HSE06@PBE run on indium gallium phosphide (In2Ga3P5) (Cm), (010) slab, 4.0 Å film finished: ionization energy = 5.95 eV
revTPSS run on In3Ga3Se4Te2 (Cm), 2D sheet, 2 layers (remark: doubtful) finished: ionization energy = 5.31 eV
optB88-vdW run on tetradymite (Bi2Te2S) (R-3m), sheet, 2 layers finished: ionization energy = 5.51 eV
HSE06@PBE run on H4MgCdO4 (C2/m), sheet, 1 layer finished: ionization energy = 5.51 eV